Compound & Space group & System & Functional & Density of states N(E) averaged over approximately E_F ± 0.2 eV [states/eV per atom] \\
\hline
tetragonal Mo4VGeSi2 & I4/mcm & (101) facet, 6.5 Å thin film & HSE06 & 0.459 \\
Sc2Te & C2/m & (100) surface, 22.5 Å film & PBEsol & 1.086 \\